TaGe$_{2}$(10$\bar{1}$1) [P6$_{2}$22]/NbPd$_{3}$(112) [I4/mmm] interface; r2SCAN+rVV10; interface separation energy 3.25 J/m^2; minimum distance across the interface d$_{min}$ 2.36 Å; contact potential difference Φ(TaGe$_{2}$) − Φ(NbPd$_{3}$) -0.232 eV
Tb(10$\bar{1}$0) [P6$_{3}$/mmc]/WC(10$\bar{1}$0) [P$\bar{6}$m2] interface; r2SCAN+rVV10; interface separation energy 4.17 J/m^2; minimum distance across the interface d$_{min}$ 2.43 Å; contact potential difference Φ(Tb) − Φ(WC) -2.07 eV
YSi$_{2}$(001) [I4$_{1}$/amd]/VN(100) [Fm$\bar{3}$m] interface; r2SCAN+rVV10; interface separation energy 1.73 J/m^2; minimum distance across the interface d$_{min}$ 1.90 Å; contact potential difference Φ(YSi$_{2}$) − Φ(VN) 0.824 eV
In(101) [I4/mmm]/Zr$_{3}$AlN(001) [Cmcm] interface; r2SCAN+rVV10; interface separation energy 2.28 J/m^2; minimum distance across the interface d$_{min}$ 2.84 Å; contact potential difference Φ(In) − Φ(Zr$_{3}$AlN) 0.0183 eV